Simulation summary

| Compound | Symmetry | experiment | Method | Result |
|---|---|---|---|---|
| Br₆CaCs₂La | R3m, rhombohedral | - | DFT (r2SCAN) | calculated density 3.92 g/cm³; formation energy ΔE_cp relative to the most competing phases 47 meV per atom; crystal binding energy relative to isolated atoms 3.66 eV/atom |
| CoMnFeO4 | Imma | - | r²SCAN+U | calculated density 5.22 g/cm³; formation energy ΔE_cp relative to the most competing phases 32 meV per atom |
| FGT | P6₃/mmc, hexagonal | density = 7.3 g/cm³ (hexagonal, calculated from X-ray cell) | DFT (PBE) | calculated density 6.75 g/cm³; formation energy ΔE_cp relative to the most competing phases 21 meV per atom; crystal binding energy relative to isolated atoms 4.01 eV/atom; density of states at the Fermi energy 0.54 per eV per atom |
| BaCu2SnS4 | P3121 | BaCu2SnS4 (trigonal, P31): density = 4.616 g/cm³ (X-ray density from lattice parameters) | DFT (r2SCAN) | calculated density 4.58 g/cm³; formation energy ΔE_cp relative to the most competing phases -14 meV per atom; crystal binding energy relative to isolated atoms 4.08 eV/atom |
| AlTiMoO6 | Cmmm | - | DFT (r2SCAN) | calculated density 4.89 g/cm³; formation energy ΔE_cp relative to the most competing phases 27 meV per atom; crystal binding energy relative to isolated atoms 6.26 eV/atom |
| B₃CoMo₄ | I4/mcm, tetragonal | - | DFT (PBE) | calculated density 8.91 g/cm³; formation energy ΔE_cp relative to the most competing phases 39 meV per atom; crystal binding energy relative to isolated atoms 6.53 eV/atom; density of states at the Fermi energy 0.43 per eV per atom |
| Eu₂HN₃Ti | Immm, orthorhombic | - | DFT (r2SCAN) | calculated density 7.36 g/cm³; formation energy ΔE_cp relative to the most competing phases 165 meV per atom; crystal binding energy relative to isolated atoms 4.83 eV/atom; density of states at the Fermi energy 0.69 per eV per atom |
| iron oxyhydroxide | P6₃/mmc, hexagonal | FeO2H (goethite (α), Pnma): density = 4.3 g/cm³ | r²SCAN+rVV10 | calculated density 4.19 g/cm³; formation energy ΔE_cp relative to the most competing phases 94 meV per atom; crystal binding energy relative to isolated atoms 4.63 eV/atom |
| LaF3 | Pmmn | LaF3 (P-3c1): cohesive energy = 6.13 eV per atom (heats of formation); LaF3 (hexagonal, P-3c1): density = 5.94 g/cm³ | DFT (r2SCAN) | calculated density 6.41 g/cm³; formation energy ΔE_cp relative to the most competing phases 95 meV per atom; crystal binding energy relative to isolated atoms 6.06 eV/atom |
| CoSi₂SrTc | P4/nmm, tetragonal | - | DFT (r2SCAN) | calculated density 5.66 g/cm³; crystal binding energy relative to isolated atoms 4.84 eV/atom; density of states at the Fermi energy 0.562 per eV per atom |
| BiI₆Li₂Y | P2₁/m, monoclinic | - | r²SCAN+D4 | calculated density 4.62 g/cm³ |
| Co2(AsO4)F | I41/amd | - | r²SCAN+U+rVV10 | calculated density 4.70 g/cm³ |
| LiMg₅Mn₂Se₈ | I4̄m2, tetragonal | - | DFT (r2SCAN) | calculated density 3.53 g/cm³; crystal binding energy relative to isolated atoms 3.53 eV/atom; density of states at the Fermi energy 0.342 per eV per atom |
| lithium titanium silicate | P1̄, triclinic | - | DFT (r2SCAN) | calculated density 2.93 g/cm³; crystal binding energy relative to isolated atoms 5.86 eV/atom |
| Ba₂O₆ReY | Fm3̄m, cubic | - | DFT (r2SCAN) | calculated density 7.29 g/cm³; formation energy ΔE_cp relative to the most competing phases -24 meV per atom; crystal binding energy relative to isolated atoms 6.20 eV/atom; density of states at the Fermi energy 0.42 per eV per atom |
| BaP₂ | C2/c, monoclinic | - | r²SCAN+rVV10 | calculated density 3.97 g/cm³; crystal binding energy relative to isolated atoms 4.10 eV/atom |